* hydroxylated (-111) surface of monoclinic HfO2 with 2.3 terminal and 2.3 bridging OH groups per nm², Ta atom (in C16H40N4Ta; bonded to 4 N, and to O of the surface) of reacted Ta(NtBu)(NEt2)3 (turned into C16H40N4Ta (with H from the slab, on O)), adsorbed at an areal density of 0.57/nm²: r²SCAN ΔSCF on r²SCAN+rVV10 geometries (remark: its lab check passed, but had no case like this; its calibration, in a metal, may not carry over; other products may be lower; less sure for a transition metal in a compound) EB(Ta 4f7/2) (adsorbate-free surface E_vac = 0, calibrated to one experimental line) 29.26 eV
* pristine tantalum (110) substrate, surface Ta atom (bonded to 10 Ta, and to Cl and Si of the adsorbate; 0.1 Å above the adsorbate-free surface's top heavy atom; one of 2 alike) beside reacted SiH2Cl2 (split into SiH (on Ta), H (on Ta) and 2 × Cl (on Ta)), adsorbed at an areal density of 0.81/nm²: RPBE ΔSCF on r²SCAN+rVV10 geometries (remark: its lab check passed, but had no case like this; other products may be lower) Ta 4f7/2 core-level binding energy relative to EF (calibrated against one experimental peak) 22.16 eV, ΔEB(Ta 4f7/2) relative to the substrate line 0.59 eV
* bare θ-TaN(0001), ending in Ta, surface Ta atom (bonded to 3 N, and to O of the adsorbate; level with the adsorbate-free surface's top heavy atom) beside reacted MeOH (split into CH3O (on Ta) and H (on Ta)), adsorbed at an areal density of 1.12/nm²: RPBE ΔSCF on r²SCAN+rVV10 geometries (remark: its lab check passed, but had no case like this; the surface is metastable, as it has a lower form; its calibration, in a metal, may not carry over; other products may be lower) Ta 4f7/2 core-level binding energy relative to EF (calibrated against one experimental peak) 22.85 eV